First-principles data

## elemental silicon-I, antimony–vacancy pair (Sb(Si)–Va(Si)), charge 0, spin 1/2, about Cs symmetry, nucleus: Si with 4 Si at 2.36 Å, 5.92 Å from the atom with the most spin
DD-PBE0 on HSE06 geometries results
remark: the ground state is unsure; the isotropic part lacks core polarization
isotropic ²⁹Si hyperfine parameter A_iso: -11.4 MHz
anisotropic part b of the silicon-29 hyperfine interaction (where A∥ = a + 2b): -2.06 MHz